Simulation summary

Formula & Case & Method & Remark & Log10 of the uptake rate on Cu(111) over that on crystalline HfO2 (150 °C) & Log10 of the uptake rate on Cu(111) over that on crystalline HfO2 (250 °C) & Log10 of the uptake rate on Cu(111) over that on crystalline HfO2 (350 °C) \\
\hline
bare Cu(111) versus hydroxylated monoclinic HfO2(-111), with 2.3 terminal OH and 2.3 bridging OH per nm² & initial uptake of tetrakis(ethylmethylamido)hafnium with no inhibitor, gas-phase precursor at a pressure of 10 Pa & transition-state theory on rev-vdW-DF2//r²SCAN+rVV10 (no better than guessing on published processes) & this method missed its lab check on sticking probabilities; first steps on ideal surfaces, not a film's selectivity; this approach missed its lab check on selectivity; uptake on Cu(111) may be too high & 0.0 & -0.4 & -0.2 \\